Calculated properties

## CH3OH* dissociation to CH3O* + H* on CO/Rh(111) with 6.0 CO species/nm², periodic surface cell of 1.01 square nanometres
harmonic transition-state theory on RPBE//rev-vdW-DF2 results
log10 of the forward rate constant in s⁻¹ (200 °C): 3.2
log10 of the forward rate constant in s⁻¹ (300 °C): 5.0
log10 of the forward rate constant in s⁻¹ (400 °C): 6.3
log10 of the backward rate constant in s⁻¹ (300 °C, per site at unit coverages): 5.7

## surface reaction cyclo[C(CHCH3)CHCHCHCH](ads) → cyclo[C(CHCH2)CHCHCHCH](ads) + H(ads) on Ru(0001)
harmonic transition-state theory on r2SCAN+rVV10//rev-vdW-DF2 results
remark: the same calculation in rev-vdW-DF2 missed its lab check on barriers
log10 of the forward rate constant in s⁻¹ (200 °C): 8.2
log10 of the forward rate constant in s⁻¹ (300 °C): 9.0
log10 of the forward rate constant in s⁻¹ (400 °C): 9.6
log10 of the backward rate constant in s⁻¹ (300 °C, per site at unit coverages): 3.7
log10 of the reaction probability per collision from the gas (300 °C): 0.0